Simulation summary

Q: What does r²SCAN give for C grain boundary diffusion along the Σ9 (221)[1-10] symmetric tilt boundary in fcc Ag (remark: this method missed its lab check)?
A: The segregation energy from the Ag lattice interior, most stable bulk site as reference (negative = stable segregation) is -0.31 eV.